r2SCAN meta-GGA predicts that Na<sub>4</sub>Np<sub>3</sub>TcN<sub>8</sub> (space group #166) has a closest Tc–N contact distance of 2.18 angstrom, a closest Np–N contact distance of 2.21 angstrom and a closest Na–N contact distance of 2.60 angstrom.
r2SCAN meta-GGA predicts that TaRh<sub>2</sub>Ir<sub>8</sub> (space group #12) has an Ir–Ir nearest-neighbor distance of 2.70 angstrom, a closest Rh–Ir contact distance of 2.70 angstrom and a closest Ta–Ir contact distance of 2.71 angstrom.
r2SCAN+rVV10 predicts that cubic barium hafnium sulfide has a closest Hf–S contact distance of 2.49 angstrom and a closest Ba–S contact distance of 3.52 angstrom.
r2SCAN+rVV10 predicts that FrYCuS<sub>3</sub> (space group #63) has a closest Cu–S contact distance of 2.28 angstrom, a closest Y–S contact distance of 2.70 angstrom and a closest Fr–S contact distance of 3.63 angstrom.
r2SCAN meta-GGA gives TlEuW<sub>2</sub>O<sub>8</sub> (space group #15) a closest W–O contact distance of 1.78 angstrom, a closest Eu–O contact distance of 2.34 angstrom and a closest Tl–O contact distance of 2.82 angstrom.
r2SCAN meta-GGA predicts that Ru<sub>2</sub>HfSb (space group #123) has a closest Ru–Hf contact distance of 2.79 angstrom and a closest Ru–Sb contact distance of 2.79 angstrom.
r2SCAN meta-GGA predicts that NbMo2 (space group Fmmm) has a Mo–Mo nearest-neighbor distance of 2.69 angstrom and a Nb–Nb nearest-neighbor distance of 2.78 angstrom.
r2SCAN meta-GGA gives WNi12Ga3 (space group P4/mmm) a closest Ni–Ga contact distance of 2.47 angstrom, a Ni–Ni nearest-neighbor distance of 2.49 angstrom and a closest W–Ni contact distance of 2.50 angstrom.